DFT results

PBE gives the (11-20) Co2NiSi6 surface [#164] (thickness t = 3.8 Å) a WF of 4.7 eV.

PBE predicts that Mn substituting for Cu in RbCuO [I4/mmm] (1 in 12) has a total spin moment per cell of 4 μB and a maximum spin magnetic moment on a single atom of 3.935 μB.

HSE06@PBE predicts that the (100) surface of Al3P2As [Imm2] (11.8 Å film) has a theoretical smallest direct gap of 2.129 eV.

PBEsol gives Cs4Ba3Na5 [Amm2] a cell volume per atom of 57 Å³ per atom.

HSEsol predicts that the (100) LiAgF2 surface [#31] (thickness t = 9.4 Å) has a CBM depth below vacuum of 4.6 eV.

PBE predicts that the (100) GaAl2As3 surface [#44] (thickness t = 10.2 Å) has a theoretical band gap of 0.8 eV.

SCAN predicts that Rb2Cd8As3P3 [#10] (remark: doubtful) has a mean density of states in a window of roughly ±0.4 eV centred on EF of 0.039 states/eV per atom.

PBEsol predicts that the (100) SrCu2Sb2 surface [#129] (thickness t = 9.0 Å) has a mean density of states in a window of roughly ±0.2 eV centred on EF of 0.395 states/eV per atom.

LDA gives a neutral Pb monovacancy in rock salt lead(II) selenide (32-atom supercell) a total spin moment per cell of 0.007 μB and a maximum spin magnetic moment on a single atom of 0.001 μB.

r2SCAN gives Sc3InN4 [Pm-3m] a Hill-averaged shear modulus GH of 144.1 GPa, a modulus of elasticity (Hill average) of 350.6 GPa, an InN–ScN mixing energy (Fm-3m endmembers as reference) of 45.46 meV per atom, a ν (Hill average) of 0.216, a vL (polycrystal) of 8.605 km/s and a transverse sound velocity vt of the polycrystalline aggregate of 5.178 km/s.

PBE gives W on the Ta site (site 1 of 2) in tantalum mononitride (TaN) [#194] (site fraction 1/16) an a of 2.927 Å, a c of 11.71 Å, an average bond length at the dopant site (6 nearest neighbors) of 2.191 Å and a relative variation of the volume per atom of -0.495 %.

LDA gives the (001) δ-hafnium mononitride surface (thickness t = 4.5 Å) a surface energy σ of 1.9 J/m2.

PBEsol predicts that NiRu3Si8 [#221] (remark: doubtful) has a mean density of states in a window of roughly ±0.4 eV centred on EF of 0.474 states/eV per atom.

MACE-MPA-0+D3(BJ) (machine-learned potential) predicts that the (010) surface of MgZnO2 [Pmc21] (16.8 Å film) has a surface energy σ of 1.6 J/m2.

PBE+D3(BJ) predicts that the (11-20) surface of InB3P2Sb2 [R3m] (3.7 Å film) has an E_vac − E_VBM of 4.9 eV.

r2SCAN predicts that the (100) surface of Cd2SSe [P4/nmm] (10.0 Å film) has a WF of 4.7 eV.